First-principles data

Task: estimate the PBEsol result for the Zn-Ru compound Zn3Ru (P63/mmc).
Answer: stiffness matrix element C33 269.7 GPa, stiffness matrix element C44 41.02 GPa, Poisson's ratio ν_H in the Hill approximation 0.340, longitudinal acoustic velocity (polycrystalline average) 4.991 km/s, transverse sound velocity v_t of the polycrystalline aggregate 2.458 km/s and θ_D from the mean sound velocity 347.3 K

Q: What does PBEsol give for Sn2GeSi (P-6m2)?
A: The stiffness matrix element C33 is 122.6 GPa, the stiffness matrix element C44 is 28.29 GPa, the Poisson's ratio ν_H in the Hill approximation is 0.249, the Vickers hardness (empirical model) is 5.186 GPa, the longitudinal acoustic velocity (polycrystalline average) is 4.503 km/s and the transverse sound velocity v_t of the polycrystalline aggregate is 2.604 km/s.

Task: estimate the r2SCAN result for the gold rhodium telluride AuRhTe2 (R-3m).
Answer: stiffness matrix element C33 231.7 GPa, stiffness matrix element C44 8.28 GPa, Poisson's ratio ν_H in the Hill approximation 0.378, longitudinal acoustic velocity (polycrystalline average) 3.502 km/s, transverse sound velocity v_t of the polycrystalline aggregate 1.552 km/s and θ_D from the mean sound velocity 173.8 K

Task: estimate the PBEsol result for Ta2W3Ti2 (R-3m).
Answer: stiffness matrix element C33 321.2 GPa, stiffness matrix element C44 62.06 GPa, Poisson's ratio ν_H in the Hill approximation 0.357, longitudinal acoustic velocity (polycrystalline average) 4.591 km/s, transverse sound velocity v_t of the polycrystalline aggregate 2.165 km/s and θ_D from the mean sound velocity 286.9 K

Task: estimate the LDA result for the rubidium magnesium silver telluride RbMgAgTe2 (I-4m2).
Answer: stiffness matrix element C33 43.58 GPa, stiffness matrix element C44 9.47 GPa, Poisson's ratio ν_H in the Hill approximation 0.306, longitudinal acoustic velocity (polycrystalline average) 2.878 km/s, transverse sound velocity v_t of the polycrystalline aggregate 1.523 km/s and θ_D from the mean sound velocity 164.6 K

Q: What does PBEsol give for the calcium palladium oxide CaPdO3 (P6322)?
A: The stiffness matrix element C33 is 304.0 GPa, the stiffness matrix element C44 is 48.91 GPa, the Poisson's ratio ν_H in the Hill approximation is 0.309, the longitudinal acoustic velocity (polycrystalline average) is 5.879 km/s, the transverse sound velocity v_t of the polycrystalline aggregate is 3.089 km/s and the θ_D from the mean sound velocity is 433.6 K.

Task: estimate the HSE06 result for the Nb-Ni compound Nb2Ni (I4/mcm).
Answer: stiffness matrix element C33 347.5 GPa, stiffness matrix element C44 69.21 GPa, maximum zone-centre phonon frequency ω_max of the modelled cell 336.1 cm^-1, Poisson's ratio ν_H in the Hill approximation 0.369, longitudinal acoustic velocity (polycrystalline average) 5.739 km/s and transverse sound velocity v_t of the polycrystalline aggregate 2.612 km/s

Q: What does PBEsol give for the W-Al-Cu compound WAl2Cu (P4/mmm)?
A: The stiffness matrix element C33 is 202.2 GPa, the stiffness matrix element C44 is 69.42 GPa, the Poisson's ratio ν_H in the Hill approximation is 0.342, the longitudinal acoustic velocity (polycrystalline average) is 5.207 km/s, the transverse sound velocity v_t of the polycrystalline aggregate is 2.550 km/s and the θ_D from the mean sound velocity is 353.3 K.

Q: What does PBEsol give for V2WC2 (R3m)?
A: The stiffness matrix element C33 is 461.5 GPa, the stiffness matrix element C44 is 139.6 GPa, the direction-averaged Drude plasma frequency is 5.255 eV, the ħω_p,ab is 4.862 eV, the ω_p ∥ c is 5.965 eV and the direction-averaged resistivity scaling figure of merit (ρ_0λ) is 7.498 10⁻¹⁶ Ω m².

Q: What does r2SCAN give for GdTeCl (P4/nmm)?
A: The stiffness matrix element C33 is 123.8 GPa, the stiffness matrix element C44 is 30.21 GPa, the maximum local spin moment is 7.006 μ_B, the Poisson's ratio ν_H in the Hill approximation is 0.285, the longitudinal acoustic velocity (polycrystalline average) is 4.005 km/s and the transverse sound velocity v_t of the polycrystalline aggregate is 2.198 km/s.

Q: What does PBEsol give for the zinc aluminum titanium oxide ZnAl2TiO6 (R3)?
A: The stiffness matrix element C33 is 331.2 GPa, the stiffness matrix element C44 is 84.49 GPa, the maximum zone-centre phonon frequency ω_max of the modelled cell is 702.2 cm^-1, the Poisson's ratio ν_H in the Hill approximation is 0.299, the longitudinal acoustic velocity (polycrystalline average) is 8.593 km/s and the transverse sound velocity v_t of the polycrystalline aggregate is 4.601 km/s.

Task: estimate the PBEsol result for the Zr-Ta-Au compound Zr2Ta2Au (I4/mmm).
Answer: stiffness matrix element C33 169.2 GPa, stiffness matrix element C44 67.26 GPa, direction-averaged Drude plasma frequency 4.400 eV, ħω_p,ab 4.693 eV, ω_p ∥ c 3.744 eV and direction-averaged resistivity scaling figure of merit (ρ_0λ) 10.39 10⁻¹⁶ Ω m²